First-principles data

We ran LAK on the (11-20) surface of CaGaGeH in P3m1 (6.2 Å film) and found that its valence band maximum below the vacuum level is 4.23 eV. When neutral V_Te (next to 2 Bi and 1 Sb) in a sheet of BiSbSeTe2 (supercell of 20 atoms) is calculated with HSE06 hybrid DFT (remark: doubtful), the valence band maximum below the vacuum level is 5.15 eV.